Relaxed structures from a DFT study of these cases:
- an O vacancy with added H near the interface of amorphous HfO2 on amorphous SiO2 (model 2)
- an O vacancy near the interface of amorphous HfO2 on amorphous SiO2 (model 2)

They can include metastable forms and reference structures, such as a clean host or a free molecule. Learned potentials proposed many of the starting structures, and made any amorphous part.

A periodic cell (HHf40O150Si35, charge +1), relaxed in r2SCAN:
226
Lattice="11 0 0 0 11 0 0 0 24.807" pbc="T T T"
Hf 7.722 1.768 0.326
O 4.968 9.366 0.429
O 2.431 9.889 0.447
O 7.243 8.008 0.489
Hf 1.399 0.725 0.675
O 0.737 7.679 0.682
O 8.713 3.334 1.038
Hf 6.625 4.495 1.108
O 5.309 6.157 1.134
Hf 8.595 9.266 1.303
O 4.513 3.84 1.424
Hf 10.526 4.204 1.468
Hf 4.508 1.862 1.615
O 0.28 2.21 1.621
Hf 3.349 5.543 1.624
O 8.215 0.229 1.723
Hf 5.396 8.017 1.836
O 3.364 7.746 1.944
O 6.506 2.313 1.983
O 1.54 4.495 2.14
Hf 1.539 8.692 2.155
O 0.644 10.653 2.224
O 9.888 8.518 2.497
O 2.737 1.246 2.569
O 7.372 5.292 2.668
O 6.831 9.214 2.827
O 5.111 0.321 2.884
O 10.229 5.482 2.987
Hf 7.059 0.355 3.375
Hf 0.653 1.389 3.526
O 1.141 7.237 3.566
O 3.246 5.653 3.662
O 5.397 7.205 3.905
Hf 1.246 5.158 4.016
Hf 10.101 7.299 4.03
O 2.287 9.629 4.14
Hf 3.606 0.19 4.292
O 0.007 3.198 4.357
Hf 7.174 5.527 4.563
O 7.542 1.782 4.688
O 10.183 0.761 4.753
O 8.234 7.3 4.82
O 7.882 10.137 4.911
O 1.971 1.316 5.031
O 5.495 4.426 4.994
Hf 6.454 8.598 5.005
O 4.449 1.889 5.061
O 4.98 10.007 5.224
O 10.716 8.884 5.256
O 8.111 4.071 5.409
Hf 4.237 6.003 5.407
O 10.967 5.974 5.487
Hf 9.436 2.591 5.65
O 2.413 4.53 5.644
Hf 1.656 8.961 5.948
Hf 6.168 2.677 5.958
O 6.245 6.663 6.132
Hf 9.473 10.361 6.118
Hf 2.898 2.725 6.215
O 3.049 7.493 6.194
O 2.818 10.408 6.832
O 6.045 0.909 7.038
O 6.331 8.922 7.031
O 8.918 1.081 7.091
O 10.013 3.796 7.212
O 4.528 3.142 7.257
Hf 0.073 5.555 7.389
O 8.907 8.945 7.525
O 0.324 10.115 7.459
Hf 4.868 10.26 7.506
O 4.38 5.694 7.633
O 7.151 3.26 7.749
Hf 7.469 7.354 7.74
O 0.993 7.538 7.728
O 1.831 2.167 7.778
O 9.396 6.476 8.039
O 1.839 5.027 8.242
Hf 2.973 6.859 8.325
Hf 1.715 0.192 8.637
Hf 7.303 1.238 8.706
Hf 10.477 8.565 8.727
Hf 5.331 4.158 8.807
O 7.012 5.542 8.789
O 3.942 8.639 8.764
Hf 8.721 4.28 8.92
O 3.635 0.532 9.04
O 6.086 10.583 9.107
Hf 1.508 3.404 9.49
O 10.716 4.597 9.483
O 7.157 8.067 9.511
O 8.836 2.418 9.648
O 5.883 2.355 9.708
O 0.538 1.537 9.759
O 3.519 3.48 9.963
O 1.697 9.581 10.032
O 10.235 10.012 10.164
O 8.037 0.144 10.39
O 2.926 6.759 10.385
O 10.744 7.42 10.4
O 5.188 5.335 10.491
Hf 9.851 0.983 10.826
Hf 4.423 1.371 10.772
O 8.651 5.379 10.771
Hf 3.507 8.722 10.806
Hf 6.567 9.606 10.788
Hf 6.83 6.471 10.929
O 1.484 4.503 11.247
O 4.609 10.36 11.222
O 5.332 7.974 11.267
Hf 10.623 5.437 11.379
Hf 3.467 5.023 11.595
Hf 0.257 8.993 11.701
O 2.69 1.678 11.76
O 7.934 8.085 11.812
O 9.996 3.386 11.942
O 5.935 1.299 12.149
O 0.382 0.393 12.219
O 2.155 9.003 12.621
O 8.647 1.36 12.698
O 0.338 7.058 12.73
O 4.742 3.959 12.774
O 6.532 5.918 12.822
Si 1.645 1.191 12.886
O 7.234 10.154 12.886
Si 7.114 0.791 13.037
O 9.819 9.39 13.034
Si 8.939 2.968 13.069
O 7.457 3.543 13.063
Si 8.315 8.882 13.141
O 2.761 6.002 13.238
Si 6.139 4.479 13.391
O 0.338 4.923 13.745
O 1.173 2.426 13.829
Si 1.299 6.269 13.807
O 2.426 0.225 13.946
Si 2.329 9.642 14.126
O 9.678 3.075 14.517
Si 0.244 3.508 14.543
O 7.943 8.159 14.522
O 6.904 1.099 14.607
O 3.686 9.008 14.711
O 6.087 4.463 15.025
O 1.105 9.344 15.17
O 1.305 6.821 15.344
O 8.348 5.782 15.672
O 5.945 9.889 15.729
Si 6.116 0.473 15.838
Si 8.49 7.406 15.837
O 4.593 1.084 15.997
O 0.746 3.847 16.042
O 10.003 7.873 16.047
Si 4.633 8.98 15.987
Si 0.591 8.088 16.075
Si 7.157 4.784 16.177
O 5.089 7.493 16.341
O 7.71 3.404 16.825
O 2.603 2.392 17.103
O 7.582 7.809 17.13
O 6.895 0.901 17.185
Si 4.096 1.921 17.258
O 3.841 9.608 17.276
Si 1.321 3.342 17.44
O 6.382 5.497 17.412
Si 6.168 7.08 17.486
O 0.939 8.296 17.657
Si 6.868 2.417 17.769
O 5.267 2.867 17.803
O 0.136 2.555 18.224
O 1.907 4.475 18.451
O 3.982 0.814 18.644
Si 3.583 10.131 18.747
O 5.561 7.488 18.895
Si 0.797 9.058 19.092
O 2.068 10.076 19.175
O 10.532 10.053 19.248
O 7.41 2.347 19.255
H 4.129 1.266 19.493
O 9.574 4.295 19.533
Si 10.561 3.003 19.681
O 4.55 9.638 19.905
Si 2.045 4.379 20.082
O 8.139 10.895 20.122
Si 5.228 8.205 20.283
Si 8.136 1.478 20.403
O 9.719 1.853 20.411
O 0.832 8.08 20.372
O 3.494 3.789 20.516
O 7.83 6.199 20.507
O 9.043 8.447 20.489
Si 9.453 9.993 20.463
O 0.87 3.363 20.576
Si 9.045 5.163 20.807
O 1.85 5.802 20.76
O 6.559 8.508 21.104
O 4.256 7.278 21.151
O 10.29 6.052 21.262
Si 0.71 6.787 21.35
Si 7.91 7.641 21.267
O 5.938 4.091 21.587
O 7.331 1.872 21.736
Si 4.364 3.916 21.894
O 10.02 10.39 21.914
O 8.541 4.17 21.98
Si 7.18 3.378 22.356
O 4.216 2.42 22.572
O 3.903 5.245 22.712
Si 4.295 6.85 22.729
O 8.239 7.497 22.841
O 0.93 7.078 22.907
O 3.888 10.718 23.191
O 5.789 6.935 23.299
O 3.474 8.057 23.47
Si 9.966 10.833 23.473
Si 4.237 1.23 23.668
O 8.836 0.951 23.762
O 0.397 0.471 23.852
O 6.863 3.229 23.93
Si 7.237 6.98 24.011
Si 3.688 9.46 24.28
Si 0.96 6.479 24.436
O 9.591 9.613 24.477
O 7.647 5.573 24.597
O 5.525 1.184 24.682
O 10.866 5.292 24.694
O 2.417 5.845 24.741
O 3.116 1.667 24.797

A periodic cell (HHf40O150Si35, charge +1), relaxed in r2SCAN:
226
Lattice="11 0 0 0 11 0 0 0 24.807" pbc="T T T"
O 3.114 1.687 0.007
Hf 7.71 1.78 0.356
O 4.968 9.377 0.432
O 7.26 8.028 0.471
O 2.431 9.903 0.461
Hf 1.409 0.738 0.699
O 0.732 7.692 0.696
O 8.707 3.355 1.045
Hf 6.622 4.524 1.087
O 5.301 6.176 1.109
Hf 8.588 9.27 1.339
O 4.519 3.859 1.424
Hf 10.524 4.207 1.486
Hf 4.508 1.881 1.627
O 0.271 2.213 1.636
Hf 3.347 5.553 1.628
O 8.214 0.239 1.748
Hf 5.393 8.024 1.833
O 6.503 2.333 1.996
O 3.364 7.755 1.952
O 1.54 4.498 2.147
Hf 1.539 8.7 2.172
O 0.645 10.659 2.239
O 9.889 8.52 2.519
O 2.735 1.256 2.576
O 7.367 5.326 2.647
O 6.837 9.212 2.826
O 5.109 0.328 2.885
O 10.227 5.481 3.004
Hf 7.053 0.353 3.397
Hf 0.646 1.392 3.544
O 1.141 7.237 3.572
O 3.247 5.657 3.666
O 5.398 7.206 3.903
Hf 1.25 5.16 4.026
Hf 10.104 7.298 4.051
O 2.288 9.627 4.151
Hf 3.606 0.19 4.295
O 0.009 3.201 4.373
Hf 7.169 5.528 4.55
O 7.537 1.781 4.701
O 10.176 0.764 4.763
O 8.231 7.298 4.823
O 7.882 10.132 4.919
O 1.969 1.309 5.041
O 5.494 4.424 4.989
Hf 6.452 8.593 5.013
O 4.444 1.889 5.065
O 4.987 10.013 5.218
O 10.718 8.885 5.269
O 8.113 4.076 5.396
Hf 4.236 5.999 5.416
O 10.976 5.976 5.5
O 2.421 4.529 5.648
Hf 9.429 2.594 5.66
Hf 6.161 2.679 5.965
Hf 1.657 8.961 5.963
O 6.245 6.656 6.13
Hf 9.472 10.362 6.133
Hf 2.893 2.722 6.223
O 3.049 7.493 6.2
O 2.819 10.408 6.842
O 6.038 0.907 7.043
O 6.319 8.913 7.035
O 8.915 1.081 7.099
O 10.004 3.802 7.218
O 4.523 3.141 7.262
Hf 0.072 5.557 7.404
O 8.9 8.947 7.533
O 0.321 10.113 7.471
Hf 4.865 10.259 7.517
O 4.379 5.693 7.636
O 7.147 3.258 7.749
Hf 7.466 7.35 7.746
O 0.995 7.538 7.739
O 1.824 2.165 7.784
O 9.397 6.487 8.05
O 1.838 5.024 8.248
Hf 2.974 6.858 8.335
Hf 1.715 0.189 8.653
Hf 7.297 1.235 8.714
Hf 10.472 8.559 8.738
Hf 5.327 4.154 8.814
O 7.01 5.537 8.791
O 3.937 8.639 8.773
Hf 8.717 4.274 8.929
O 3.631 0.537 9.055
O 6.082 10.579 9.111
Hf 1.504 3.399 9.498
O 10.712 4.594 9.487
O 7.152 8.065 9.514
O 5.878 2.353 9.717
O 8.83 2.414 9.653
O 0.537 1.533 9.768
O 3.513 3.474 9.97
O 1.696 9.58 10.044
O 10.232 10.002 10.176
O 8.037 0.136 10.383
O 2.92 6.757 10.392
O 10.745 7.412 10.41
O 5.179 5.337 10.487
Hf 9.847 0.976 10.833
Hf 4.417 1.374 10.796
O 8.647 5.373 10.774
Hf 3.502 8.719 10.82
Hf 6.562 9.602 10.794
Hf 6.826 6.466 10.933
O 4.603 10.358 11.226
O 1.479 4.5 11.253
O 5.329 7.972 11.272
Hf 10.617 5.427 11.387
Hf 3.464 5.018 11.6
Hf 0.253 8.984 11.714
O 2.682 1.677 11.785
O 7.936 8.074 11.812
O 9.994 3.376 11.94
O 0.374 0.386 12.227
O 5.934 1.286 12.161
O 2.147 8.991 12.633
O 8.642 1.349 12.692
O 0.332 7.039 12.744
O 4.739 3.945 12.761
O 6.52 5.91 12.818
Si 1.633 1.184 12.908
O 7.235 10.14 12.877
O 7.449 3.534 13.035
O 9.818 9.373 13.049
Si 7.113 0.776 13.053
Si 8.929 2.958 13.062
Si 8.309 8.869 13.144
O 2.76 5.99 13.246
Si 6.135 4.466 13.386
O 0.337 4.899 13.761
Si 1.296 6.243 13.813
O 1.147 2.406 13.862
O 2.409 0.211 13.961
Si 2.339 9.628 14.139
O 9.651 3.068 14.514
O 7.929 8.151 14.524
O 6.931 1.062 14.621
Si 0.219 3.492 14.572
O 3.701 8.996 14.7
O 6.095 4.449 15.014
O 1.12 9.322 15.199
O 1.298 6.79 15.356
O 8.349 5.772 15.661
Si 8.476 7.392 15.835
O 5.931 9.885 15.776
Si 6.103 0.476 15.858
O 4.613 1.121 15.973
O 9.992 7.873 16.04
Si 4.622 8.963 16.005
O 0.663 3.828 16.088
Si 0.58 8.058 16.063
Si 7.162 4.763 16.17
O 5.113 7.466 16.296
O 7.729 3.392 16.815
O 2.654 2.477 17.021
O 7.585 7.791 17.141
O 6.921 0.897 17.192
Si 4.098 1.863 17.322
O 3.779 9.488 17.29
Si 1.361 3.326 17.437
O 6.393 5.48 17.404
Si 6.159 7.058 17.467
O 0.882 8.248 17.676
Si 6.85 2.421 17.756
O 5.281 2.876 17.774
O 0.223 2.473 18.273
O 3.925 0.811 18.546
O 1.867 4.484 18.468
Si 3.613 10.253 18.697
O 5.532 7.452 18.872
H 10.768 0.015 19.005
Si 0.913 8.985 19.096
O 2.061 10.084 19.148
O 7.45 2.381 19.233
O 10.561 10.109 19.298
O 9.607 4.274 19.526
Si 10.609 3 19.692
O 4.526 9.643 19.863
Si 2.054 4.402 20.091
O 8.133 10.917 20.127
Si 5.198 8.228 20.229
Si 8.137 1.52 20.386
O 9.755 1.806 20.363
O 0.771 8.118 20.417
O 9.05 8.455 20.433
O 3.504 3.865 20.536
O 7.848 6.188 20.45
O 0.88 3.391 20.62
Si 9.367 9.996 20.574
O 1.836 5.846 20.738
Si 9.055 5.152 20.783
O 6.566 8.506 21.02
O 4.245 7.317 21.143
Si 7.894 7.624 21.21
O 10.276 6.067 21.25
Si 0.697 6.783 21.376
O 5.954 4.119 21.606
O 7.368 1.894 21.737
Si 4.374 3.953 21.904
O 8.556 4.177 21.968
O 10.01 10.376 21.965
Si 7.191 3.396 22.363
O 4.217 2.477 22.613
O 3.927 5.289 22.728
Si 4.297 6.896 22.717
O 8.238 7.518 22.786
O 0.908 7.082 22.925
O 3.882 10.748 23.207
O 5.793 7.02 23.273
O 3.459 8.083 23.473
Si 9.965 10.845 23.538
Si 4.233 1.263 23.675
O 8.823 0.95 23.786
O 0.399 0.488 23.869
O 6.881 3.233 23.934
Si 7.24 7.018 23.98
Si 3.685 9.484 24.285
O 7.624 5.596 24.548
Si 0.949 6.486 24.46
O 9.602 9.613 24.515
O 5.522 1.206 24.694
O 10.85 5.304 24.713
O 2.403 5.85 24.75

A periodic cell (HHf40O150Si35, charge -1), relaxed in r2SCAN:
226
Lattice="11 0 0 0 11 0 0 0 24.807" pbc="T T T"
O 3.101 1.706 0.043
Hf 7.698 1.774 0.339
O 4.95 9.415 0.442
O 7.245 8.066 0.5
O 2.42 9.919 0.472
O 0.762 7.673 0.643
Hf 1.39 0.744 0.684
Hf 6.637 4.548 1.047
O 8.693 3.352 1.058
O 5.314 6.19 1.135
Hf 8.63 9.279 1.315
O 4.564 3.848 1.454
Hf 10.524 4.199 1.482
Hf 4.504 1.863 1.65
O 0.263 2.212 1.649
Hf 3.369 5.548 1.631
O 8.24 0.225 1.745
Hf 5.387 8.057 1.827
O 3.359 7.755 1.951
O 6.517 2.209 2.058
Hf 1.515 8.685 2.129
O 1.551 4.478 2.164
O 0.636 10.659 2.238
O 9.934 8.507 2.497
O 2.725 1.262 2.607
O 7.375 5.278 2.655
O 6.823 9.229 2.846
O 5.072 0.276 2.894
O 10.233 5.475 3.007
Hf 7.036 0.378 3.358
Hf 0.659 1.384 3.542
O 1.149 7.228 3.561
O 3.257 5.656 3.675
O 5.404 7.207 3.911
Hf 1.258 5.156 4.024
Hf 10.116 7.293 4.04
O 2.273 9.627 4.159
Hf 3.597 0.175 4.319
O 0.008 3.192 4.381
Hf 7.18 5.522 4.546
O 7.545 1.772 4.713
O 10.195 0.754 4.782
O 8.236 7.298 4.788
O 7.89 10.14 4.919
O 5.503 4.424 5.004
Hf 6.467 8.603 5.006
O 1.97 1.311 5.06
O 4.455 1.885 5.066
O 4.976 9.994 5.248
O 10.718 8.874 5.272
O 8.126 4.075 5.401
Hf 4.252 6.009 5.413
O 10.98 5.976 5.502
Hf 9.437 2.584 5.664
O 2.422 4.525 5.651
Hf 6.172 2.672 5.969
Hf 1.656 8.957 5.965
O 6.267 6.662 6.135
Hf 9.469 10.353 6.132
Hf 2.903 2.723 6.225
O 3.052 7.489 6.2
O 2.827 10.405 6.844
O 6.351 8.922 7.039
O 6.042 0.904 7.052
O 8.917 1.068 7.11
O 10.02 3.787 7.224
O 4.532 3.138 7.267
Hf 0.079 5.546 7.404
O 8.926 8.928 7.545
O 0.335 10.111 7.467
Hf 4.875 10.247 7.523
O 4.391 5.692 7.636
O 1.002 7.527 7.741
O 1.838 2.163 7.787
O 7.156 3.257 7.752
Hf 7.477 7.35 7.757
O 9.396 6.455 8.049
O 1.847 5.016 8.249
Hf 2.982 6.852 8.337
Hf 1.722 0.185 8.652
Hf 7.306 1.231 8.72
Hf 5.336 4.15 8.82
O 7.018 5.534 8.803
O 3.951 8.629 8.769
Hf 10.499 8.563 8.758
Hf 8.73 4.279 8.941
O 3.638 0.531 9.058
O 6.089 10.576 9.121
Hf 1.511 3.393 9.502
O 10.724 4.586 9.499
O 7.152 8.063 9.521
O 5.885 2.351 9.719
O 8.836 2.411 9.65
O 0.542 1.529 9.765
O 3.525 3.467 9.969
O 1.696 9.556 10.013
O 10.242 10.002 10.184
O 8.049 0.131 10.383
O 2.93 6.747 10.388
O 10.748 7.408 10.417
O 5.185 5.334 10.491
Hf 9.854 0.979 10.845
Hf 4.421 1.369 10.801
O 8.66 5.37 10.786
Hf 3.499 8.709 10.828
Hf 6.563 9.601 10.809
Hf 6.835 6.459 10.945
O 4.598 10.35 11.225
O 1.496 4.487 11.253
O 5.329 7.967 11.276
Hf 10.636 5.399 11.428
Hf 3.477 5.006 11.617
Hf 0.254 8.976 11.734
O 2.684 1.671 11.779
O 7.929 8.072 11.818
O 9.996 3.347 11.925
O 5.955 1.262 12.141
O 0.387 0.37 12.219
O 2.161 8.988 12.608
O 8.653 1.337 12.698
O 0.343 7.029 12.742
O 4.761 3.932 12.763
O 6.524 5.897 12.82
Si 1.636 1.183 12.917
O 7.238 10.133 12.886
O 7.468 3.527 13.023
O 9.81 9.365 13.045
Si 7.121 0.771 13.065
Si 8.95 2.946 13.077
O 2.755 5.979 13.236
Si 8.305 8.855 13.161
Si 6.156 4.451 13.404
O 0.335 4.885 13.735
O 1.134 2.405 13.842
Si 1.295 6.23 13.836
O 2.426 0.195 13.939
Si 2.347 9.612 14.136
O 9.667 3.07 14.516
O 7.932 8.118 14.525
O 6.93 1.079 14.617
Si 0.245 3.494 14.63
O 3.709 8.966 14.676
O 6.118 4.434 15.023
O 1.111 9.302 15.149
O 1.321 6.796 15.352
O 8.349 5.75 15.674
O 5.918 9.905 15.72
Si 6.071 0.497 15.85
Si 8.498 7.369 15.847
O 4.595 1.155 15.917
O 10.014 7.841 15.996
Si 4.624 8.97 15.997
O 0.693 3.867 16.094
Si 0.602 8.061 16.093
Si 7.166 4.748 16.209
O 5.141 7.484 16.299
O 2.675 2.648 16.83
O 7.709 3.377 16.86
O 7.61 7.79 17.14
O 6.882 0.89 17.186
Si 4.029 1.928 17.249
O 3.776 9.506 17.255
O 6.388 5.496 17.415
Si 1.407 3.426 17.549
Si 6.176 7.078 17.483
O 5.25 2.889 17.732
O 0.909 8.302 17.658
Si 6.802 2.403 17.784
O 0.072 2.649 18.186
O 1.69 4.85 18.335
O 3.823 0.844 18.436
Si 3.592 10.281 18.668
O 5.577 7.492 18.89
H 2.227 2.859 19.048
Si 0.845 9.039 19.121
O 2.124 10.002 19.217
O 7.323 2.327 19.281
O 10.583 10.059 19.28
O 9.427 4.305 19.519
Si 10.506 3.064 19.643
O 4.637 9.749 19.778
Si 2.042 4.258 19.885
Si 5.227 8.321 20.217
O 8.148 10.904 20.154
Si 8.111 1.496 20.403
O 9.681 1.883 20.379
O 0.834 8.032 20.376
O 3.546 3.913 20.511
O 9.051 8.47 20.469
Si 9.476 10.013 20.458
O 0.72 3.507 20.602
O 7.799 6.228 20.553
O 1.879 5.706 20.718
Si 9.024 5.183 20.813
O 4.237 7.445 21.136
O 6.56 8.565 21.071
O 10.274 6.066 21.248
Si 7.902 7.693 21.244
Si 0.763 6.679 21.284
O 5.946 4.151 21.651
O 7.349 1.904 21.774
Si 4.348 4.021 21.876
O 10.021 10.391 21.936
O 8.541 4.219 22.033
Si 7.186 3.413 22.369
O 4.183 2.556 22.658
O 3.941 5.365 22.725
Si 4.286 6.963 22.684
O 8.232 7.6 22.835
O 0.968 6.988 22.87
O 3.863 10.798 23.223
O 5.765 7.093 23.308
O 3.437 8.12 23.489
Si 9.966 10.834 23.479
Si 4.21 1.322 23.676
O 8.812 0.919 23.813
O 0.381 0.506 23.872
O 6.882 3.258 23.966
Si 7.221 7.079 23.98
Si 3.674 9.52 24.279
Si 0.977 6.452 24.399
O 9.637 9.613 24.508
O 7.615 5.658 24.562
O 5.505 1.239 24.701
O 10.869 5.285 24.722
O 2.418 5.812 24.774

A periodic cell (HHf40O150Si35, charge -1), relaxed in r2SCAN:
226
Lattice="11 0 0 0 11 0 0 0 24.807" pbc="T T T"
O 3.08 1.688 0.039
Hf 7.687 1.762 0.325
O 4.929 9.393 0.421
O 7.23 8.05 0.471
O 2.401 9.897 0.458
Hf 1.368 0.722 0.669
O 0.732 7.659 0.736
O 8.684 3.345 1.033
Hf 6.63 4.542 1.03
O 5.305 6.179 1.128
Hf 8.606 9.267 1.306
O 4.549 3.841 1.431
Hf 10.511 4.192 1.497
Hf 4.493 1.857 1.641
O 0.26 2.207 1.641
Hf 3.361 5.543 1.624
O 8.227 0.22 1.731
Hf 5.389 8.05 1.81
O 6.507 2.215 2.038
O 3.364 7.753 1.958
O 1.542 4.483 2.162
Hf 1.545 8.699 2.168
O 0.636 10.657 2.243
O 9.882 8.515 2.522
O 2.723 1.255 2.608
O 7.37 5.275 2.637
O 6.816 9.224 2.832
O 5.072 0.281 2.894
O 10.23 5.481 3.012
Hf 7.037 0.378 3.353
Hf 0.666 1.388 3.538
O 1.151 7.238 3.588
O 3.258 5.653 3.667
O 5.412 7.199 3.903
Hf 1.258 5.162 4.026
Hf 10.114 7.299 4.047
O 2.278 9.632 4.161
Hf 3.601 0.184 4.325
O 0.007 3.199 4.369
Hf 7.177 5.527 4.532
O 7.549 1.774 4.702
O 10.201 0.762 4.779
O 8.237 7.296 4.804
O 7.891 10.139 4.908
O 5.505 4.426 4.997
Hf 6.465 8.602 5.002
O 1.974 1.324 5.061
O 4.46 1.889 5.069
O 4.98 9.996 5.244
O 10.721 8.882 5.277
O 8.127 4.079 5.386
Hf 4.255 6.011 5.41
O 10.981 5.973 5.508
Hf 9.441 2.594 5.659
O 2.426 4.531 5.651
Hf 6.182 2.678 5.966
Hf 1.659 8.959 5.972
O 6.264 6.665 6.131
Hf 9.47 10.359 6.125
Hf 2.912 2.731 6.23
O 3.059 7.493 6.198
O 2.833 10.411 6.837
O 6.054 0.91 7.047
O 6.358 8.927 7.034
O 8.924 1.077 7.104
O 10.022 3.799 7.221
O 4.545 3.149 7.264
Hf 0.09 5.554 7.41
O 8.932 8.942 7.544
O 0.343 10.115 7.471
Hf 4.882 10.254 7.524
O 4.399 5.7 7.636
O 7.173 3.265 7.744
O 1.013 7.538 7.743
O 1.847 2.174 7.792
Hf 7.487 7.359 7.752
O 9.413 6.477 8.056
O 1.859 5.024 8.253
Hf 2.995 6.863 8.34
Hf 1.728 0.191 8.654
Hf 7.321 1.238 8.714
Hf 5.349 4.165 8.817
O 7.033 5.543 8.798
O 3.962 8.638 8.766
Hf 10.502 8.569 8.759
Hf 8.742 4.283 8.941
O 3.65 0.539 9.041
O 6.098 10.589 9.121
Hf 1.527 3.403 9.51
O 10.737 4.594 9.498
O 7.171 8.077 9.517
O 5.897 2.362 9.703
O 8.847 2.42 9.656
O 0.55 1.538 9.766
O 3.542 3.484 9.969
O 1.72 9.574 10.021
O 10.266 10.011 10.183
O 8.07 0.134 10.37
O 2.946 6.755 10.389
O 10.772 7.417 10.423
O 5.204 5.345 10.493
Hf 9.867 0.982 10.848
Hf 4.439 1.375 10.78
O 8.679 5.384 10.784
Hf 3.515 8.717 10.838
Hf 6.578 9.616 10.812
Hf 6.854 6.476 10.944
O 4.608 10.361 11.22
O 1.51 4.504 11.257
O 5.347 7.979 11.27
Hf 10.652 5.426 11.418
Hf 3.495 5.022 11.621
Hf 0.281 8.994 11.743
O 2.7 1.686 11.759
O 7.942 8.094 11.819
O 10.02 3.359 11.932
O 5.978 1.273 12.105
O 0.411 0.379 12.221
O 2.191 8.996 12.613
O 8.656 1.348 12.704
O 4.779 3.962 12.778
O 6.547 5.921 12.817
O 0.353 7.05 12.756
Si 1.672 1.179 12.905
O 7.249 10.153 12.889
O 7.487 3.552 13.014
O 9.824 9.396 13.03
Si 7.115 0.789 13.07
Si 8.96 2.957 13.071
O 2.769 6.001 13.239
Si 8.322 8.878 13.164
Si 6.179 4.48 13.41
O 0.365 4.904 13.744
O 1.179 2.409 13.839
Si 1.315 6.262 13.847
O 2.475 0.202 13.921
Si 2.407 9.618 14.149
O 9.695 3.072 14.509
O 7.976 8.142 14.53
O 6.87 1.129 14.604
Si 0.266 3.496 14.58
O 3.767 8.965 14.666
O 6.168 4.465 15.025
O 1.16 9.309 15.147
O 1.336 6.803 15.375
O 8.415 5.781 15.663
O 5.969 9.913 15.683
Si 6.079 0.498 15.871
Si 8.542 7.404 15.86
O 4.595 1.126 16.029
O 10.056 7.888 16.009
Si 4.696 8.942 15.997
O 0.734 3.849 16.069
Si 0.646 8.098 16.119
Si 7.233 4.774 16.199
O 5.264 7.447 16.206
O 7.798 3.397 16.823
O 2.707 2.57 17.103
O 6.963 0.916 17.155
O 7.663 7.803 17.162
O 3.931 9.369 17.306
Si 4.122 1.876 17.415
O 6.475 5.497 17.422
Si 1.371 3.363 17.472
Si 6.218 7.079 17.471
H 2.304 10.931 17.622
O 5.339 2.93 17.717
O 0.953 8.306 17.689
Si 6.885 2.428 17.75
O 0.169 2.57 18.246
O 1.827 4.556 18.496
Si 3.399 10.363 18.553
O 4.097 0.89 18.674
O 5.575 7.436 18.868
O 7.458 2.379 19.237
Si 0.874 9.016 19.177
O 10.622 10.067 19.287
O 9.602 4.318 19.565
O 2.238 9.719 19.559
Si 10.579 3.006 19.698
O 4.612 9.766 19.665
Si 2.018 4.404 20.11
Si 5.156 8.37 20.124
O 8.182 10.906 20.089
Si 8.136 1.482 20.378
O 9.719 1.876 20.446
O 0.609 7.957 20.376
O 8.997 8.456 20.412
Si 9.478 9.982 20.425
O 3.485 3.866 20.52
O 7.82 6.191 20.516
O 0.875 3.356 20.614
Si 9.02 5.15 20.836
O 1.805 5.786 20.87
O 6.5 8.534 21.022
O 4.209 7.43 21.078
Si 7.84 7.682 21.184
O 10.238 5.973 21.443
Si 0.635 6.749 21.413
O 5.919 4.099 21.605
O 7.314 1.846 21.728
Si 4.337 3.989 21.883
O 9.985 10.341 21.926
O 8.503 4.138 21.989
Si 7.148 3.348 22.336
Si 4.275 6.968 22.618
O 4.155 2.54 22.661
O 3.921 5.354 22.676
O 8.189 7.592 22.781
O 0.888 7.104 22.965
O 3.836 10.783 23.213
O 5.737 7.064 23.285
O 3.422 8.106 23.452
Si 9.942 10.803 23.463
Si 4.188 1.296 23.674
O 8.785 0.89 23.794
O 0.353 0.49 23.86
O 6.858 3.226 23.934
Si 7.198 7.069 23.941
Si 3.653 9.496 24.255
O 7.592 5.644 24.526
Si 0.945 6.476 24.463
O 9.63 9.59 24.506
O 5.485 1.219 24.695
O 10.85 5.288 24.741
O 2.398 5.83 24.768
